Ti3Ta2Pt4Cu (space group P4mm) by r2SCAN => average DOS within approximately ±0.2 eV of the Fermi level 0.892 states/eV per atom